r2SCAN predicts that intermetallic Sr4PtIn (C2/c, #15) has a N(EF) with SOC of 0.69 per eV per atom.
r2SCAN gives Pt5AuZn2 (Pbam) an unscreened Drude plasma frequency ħω_p of 4.61 eV, a minimum Drude plasma frequency over polarization directions of 4.15 eV, a localized surface plasmon resonance quality factor −ε1/ε2 at 633 nm of 0.09, a solar absorptance of an opaque sample of 33 %, a T_lum (film thickness 10 nm) of 15 % and a width of the hyperbolic frequency range of 0.00 eV.
r2SCAN predicts that Ca3B2N4 (Cmce, #64) has a splitting of the top two valence bands of 0.00 eV.
r2SCAN+rVV10 gives KAlTe2 (I4/mcm) a band gap pressure coefficient of -30.5 meV/GPa, a calculated dE_g/d ln V of 0.71 eV, a calculated slope of the minimum direct gap vs. ln(V/V0) of 0.08 eV and a bulk modulus of 23.3 GPa.
r2SCAN+rVV10 predicts that C22H18O8Zn (C2, #5) has a density of states effective mass for electrons of 7.8 m_0, an effective conduction band density of states (300 K) of 5.4e+20 cm⁻³, an energy of the next conduction band above the lowest one of 0.01 eV, a hole eff. mass of 4.2 m_0, a valence band DOS mass of 11 m_0 and an effective density of states at the valence band edge at room temperature of 9e+20 cm⁻³.
HSE06 predicts that manganese protactinium oxide (Mn2PaO6) (I4/mmm, #139) has a largest magnitude of the magnetisation integrated over one Mn-centred atomic sphere of 2.96 Bohr magnetons.
r2SCAN predicts that neodymium rhodium germanide (NdRhGe) (Pnma, #62) has a volume-specific absorption cross-section σ_abs/V of a small sphere in H₂O (400–700 nm) of 14 μm²/μm³ and a volume-specific absorption cross-section σ_abs/V of a small sphere in H₂O (700–1350 nm) of 6.2 μm²/μm³.
r2SCAN predicts that intermetallic Sc3RuGa3Sn2 (P-62m, #189) has an atomic volume of 19.6 Å³/atom.
r2SCAN+rVV10 gives C16H14F3N5O (P2_1, #4) a calculated Eg^dir of 3.57 eV.
In experiments on Ag1.5Cu0.5Se (alloy, fcc, Fm-3m), the density is 7.95 g/cm³ (523 K, X-ray diffraction). r2SCAN gives Ag3CuSe2 (Ibam) a ρ of 7.41 g/cm³.
r2SCAN+U predicts that Sr3YCr2O8 (P1) has a band gap pressure coefficient of -18.3 meV/GPa, a calculated dE_g/d ln V of 2.54 eV, a calculated slope of the minimum direct gap vs. ln(V/V0) of 1.35 eV, a logarithmic volume derivative of the magnetic moment of 0.26 and a bulk modulus of 139 GPa.
HSE06 gives potassium barium chloride (K6BaCl8) (Fm-3m, #225) a calculated energy gap of 6.64 eV.
r2SCAN gives intermetallic RhPdAl2 (P4/mmm, #123) a reflectivity for light of wavelength 450 nm of 30 %, a reflectivity for light of wavelength 550 nm of 46 %, a reflectivity for light of wavelength 633 nm of 54 % and a reflectivity for light of wavelength 650 nm of 56 %.
r2SCAN+rVV10 gives LaIn3Te4 (R-3m) a bulk modulus B of 36 GPa.
r2SCAN gives intermetallic BaSr5Ca6 (Immm, #71) a magnetic moment per atom of 0.13 Bohr magnetons per atom.
r2SCAN predicts that intermetallic Hf6NiGa2 (P-62m, #189) has an average partial charge on hafnium by Bader partitioning of 0.88 e, an average partial charge on nickel by Bader partitioning of -2.08 e and an average partial charge on gallium by Bader partitioning of -1.59 e.
r2SCAN predicts that CaZn2(AsO4)2 (P-1, #2) has a main component Vzz of the EFG tensor at Ca of -1.84 ×10²¹ V/m², an EFG asymmetry (Ca) of 0.87, a Ca quadrupolar coupling constant CQ (absolute value) of 1.82 MHz and a highest-frequency Ca NQR line of 0.358 MHz.
r2SCAN+U gives strontium cobalt rhenium oxide (Sr4CoRe2O12) (R-3m, #166) a main component Vzz of the EFG tensor at Co of 10.6 ×10²¹ V/m², an EFG asymmetry (Co) of 0.03, a Co quadrupolar coupling constant CQ (absolute value) of 107 MHz, a highest-frequency Co NQR line of 23.0 MHz, a main component Vzz of the EFG tensor at Re of 3.86 ×10²¹ V/m² and an EFG asymmetry (Re) of 0.01.
r2SCAN gives mercury chromium selenide (HgCr4Se8) (F-43m, #216) a μ_0M_s of 0.40 T and a spin polarization of the density of states at the Fermi level of 43 %.
r2SCAN predicts that Na2Ba6Si4O15 (P2_1/c, #14) has a me* along b of 0.52 m_0, an effective electron mass at 2° to the c direction of 0.61 m_0 and an electron effective mass at 2° from the normal to the bc plane of 0.80 m_0.
r2SCAN+rVV10 predicts that strontium indium selenide (Sr5InSe6) (C2/m, #12) has an enthalpy of formation of -2.02 eV atom⁻¹.
r2SCAN predicts that Rb2Mg(H2P2O7)2·2H2O (P-1, #2) has a shear modulus G of 12.9 GPa, a Young's modulus of elasticity of 32.8 GPa, a lateral contraction ratio ν of 0.27, a ρ of 2.61 g/cm³, a bulk modulus of 22.1 GPa and a universal anisotropy factor AU of 2.2.
r2SCAN predicts that intermetallic Sc3Ag2Sn4 (C2/m, #12) has a worst-axis resistivity scaling figure of merit ρ0 × λ of 55.7 ×10⁻¹⁶ Ω m².
r2SCAN predicts that chromium gold gallium carbide (Cr4AuGaC2) (P-6m2, #187) has a μ_0M_s of 0.039 T and a spin polarization of the density of states at the Fermi level of 48 %.